| Compound | Symmetry | System | Method | Remark | top zone-centre optical mode [cm-1] |
|---|---|---|---|---|---|
| Al3CoCr2 | P4/mmm, No. 123 | - | MACE-MPA-0 (machine-learned potential) | not the ground state; without LO-TO splitting | 340 |
| MgY2Zn6 | P-3m1, No. 164 | - | PET-MAD-S 1.6 (machine-learned potential) | without LO-TO splitting | 280 |
| ordered CuGaSe1.5Te0.5 | C2, No. 5 | under +3.6% shear between [100] and [010] | SevenNet-l3i5 (machine-learned potential) | without LO-TO splitting | 226 |
| CHfSbZr | P-6m2, No. 187 | - | GGA-PBEsol | without LO-TO splitting | 568 |